Calculated properties

With r2SCAN+rVV10, we obtain for the (02-21) surface plane of rhombohedral Fe<sub>12</sub>As<sub>5</sub> [R32, rhombohedral] a surface energy of 1.46 J/m².
With r2SCAN meta-GGA, we obtain for the (101) surface plane of orthorhombic CsAu<sub>3</sub>Ga<sub>2</sub> [Pnma, orthorhombic] a surface energy of 0.50 J/m².
With r2SCAN+rVV10, we obtain for the (101) surface plane of orthorhombic ErAsTe [Pnma, orthorhombic] a surface energy of 0.86 J/m².
Calculations on the (001) surface of Sr2FeO4 [I4/mmm] with r2SCAN meta-GGA yield a surface energy of 0.65 J/m².
Calculations on the (101) surface of LaMg8Al4 [I4/mmm] with r2SCAN meta-GGA yield a surface energy of 0.81 J/m².
Calculations on the (320) surface of MgCdSe2 [Pna21] with r2SCAN meta-GGA yield a surface energy of 0.42 J/m².
Calculations on the (110) surface of Co21Ge2B6 [Fm-3m] with r2SCAN meta-GGA yield a surface energy of 2.47 J/m².
With r2SCAN meta-GGA, we obtain for the (100) surface plane of orthorhombic BaNb<sub>2</sub>O<sub>6</sub> [Pbam, orthorhombic] a surface energy of 0.77 J/m².
With r2SCAN meta-GGA, we obtain for the (10-10) surface plane of hexagonal CaAu<sub>2</sub>Zn<sub>3</sub> [P6/mmm, hexagonal] a surface energy of 0.99 J/m².
With r2SCAN meta-GGA, we obtain for the (10-12) surface of HfZr7 [P-6m2] a surface energy of 1.91 J/m².
Calculations on the (201) surface plane of orthorhombic LaS<sub>2</sub> with r2SCAN meta-GGA yield a surface energy of 0.56 J/m².
Calculations on the (001) surface of Mg2Cd3TeS4 [I-4m2] with r2SCAN+rVV10 yield a surface energy of 0.61 J/m².
With r2SCAN meta-GGA, we obtain for the (10-12) surface plane of hexagonal Sc<sub>4</sub>GeN<sub>3</sub> [P6<sub>3</sub>/mmc, hexagonal] a surface energy of 1.82 J/m².
Calculations on the (001) surface of AgCd2InSe4 [Cm] with r2SCAN+rVV10 yield a surface energy of 0.45 J/m².
With r2SCAN meta-GGA, we obtain for the (110) surface plane of orthorhombic Dy<sub>3</sub>GaS<sub>6</sub> [Cmc2<sub>1</sub>, orthorhombic] a surface energy of 0.64 J/m².
With r2SCAN meta-GGA, we obtain for the (221) surface plane of cubic ZrRh<sub>3</sub>B [Pm-3m, cubic] a surface energy of 2.35 J/m².